Q: What does r²SCAN give for monoclinic GaLi3GeO5 (space group C2/m, no. 12)?
A: The magnetic moment per atom is 0.00 μ_B/atom.

Task: estimate the r²SCAN result for orthorhombic barium silver germanide (Ba2AgGe) (space group Amm2, no. 38) (remark: the magnetic order is undecided).
Answer: magnetic moment per atom 0.15 μ_B/atom

Task: estimate the r²SCAN result for monoclinic trilead diarsenate (space group C2, no. 5).
Answer: magnetic moment per atom 0.00 μ_B/atom

Q: What does r²SCAN+U give for hexagonal strontium manganese iron oxide (Sr2MnFeO6) (space group P6_3/mmc, no. 194) (remark: the magnetic order is undecided)?
A: The magnetic moment per atom is 0.00 μ_B/atom.

Task: estimate the r²SCAN+rVV10 result for orthorhombic MgTeO4 (space group Pnc2, no. 30).
Answer: magnetic moment per atom 0.00 μ_B/atom

Q: What does r²SCAN+rVV10 give for tetragonal thallium aluminum fluoride (Tl2AlF5) (space group P4/mmm, no. 123)?
A: The magnetic moment per atom is 0.00 μ_B/atom.

Q: What does vdW-DF-cx give for trigonal lead actinium iodide (PbAc2I2) (space group P-3m1, no. 164)?
A: The magnetic moment per atom is 0.00 μ_B/atom.

Task: estimate the r²SCAN+rVV10 result for monoclinic Pb2SiO5 (space group C2/c, no. 15).
Answer: magnetic moment per atom 0.00 μ_B/atom

Q: What does r²SCAN+rVV10 give for cubic cesium hexaiodotellurate (space group Fm-3m, no. 225)?
A: The magnetic moment per atom is 0.00 μ_B/atom.

Task: estimate the r²SCAN result for hexagonal sodium fluoride (space group P6_3/mmc, no. 194).
Answer: magnetic moment per atom 0.00 μ_B/atom

Q: What does vdW-DF-cx give for monoclinic LaCI (space group C2/m, no. 12)?
A: The magnetic moment per atom is 0.00 μ_B/atom.

Task: estimate the rev-vdW-DF2 result for Ca4PbI4 (space group C2/m).
Answer: magnetic moment per atom 0.00 μ_B/atom

Q: What does r²SCAN give for tetragonal thorium ruthenium germanide (ThRu2Ge2) (space group I4/mmm, no. 139)?
A: The magnetic moment per atom is 0.00 μ_B/atom.

Q: What does r²SCAN+rVV10 give for cubic La2PtAu intermetallic (space group Fm-3m, no. 225)?
A: The magnetic moment per atom is 0.00 μ_B/atom.

Q: What does r²SCAN give for tetragonal lithium lutetium oxide (LiLuO2) (space group I4_1/amd, no. 141)?
A: The magnetic moment per atom is 0.00 μ_B/atom.

Q: What does GGA-PBEsol give for hexagonal LaSmThAl6 intermetallic (space group P6mm, no. 183) (remark: 4f moments left out)?
A: The magnetic moment per atom is 0.00 μ_B/atom.

Task: estimate the GGA-PBE result for C15 Pt2Y.
Answer: magnetic moment per atom 0.00 μ_B/atom

Task: estimate the r²SCAN+rVV10 result for GaTeCl (space group P3m1).
Answer: magnetic moment per atom 0.00 μ_B/atom

Task: estimate the r²SCAN result for Na3VO4 (space group Pmn21).
Answer: magnetic moment per atom 0.00 μ_B/atom

Task: estimate the r²SCAN result for hexagonal niobium molybdenum silicide (Nb3Mo2Si3) (space group P6_3/mcm, no. 193).
Answer: magnetic moment per atom 0.00 μ_B/atom

Q: What does r²SCAN+rVV10 give for monoclinic bismuth rhodium telluride (BiRhTe) (space group P2_1/c, no. 14)?
A: The magnetic moment per atom is 0.00 μ_B/atom.

Q: What does r²SCAN give for 4H hexagonal elemental silver?
A: The magnetic moment per atom is 0.00 μ_B/atom.

Task: estimate the GGA-PBE result for NiAs-type IrTe.
Answer: magnetic moment per atom 0.00 μ_B/atom

Task: estimate the r²SCAN result for LaNi2Ge2 (space group I4/mmm).
Answer: magnetic moment per atom 0.00 μ_B/atom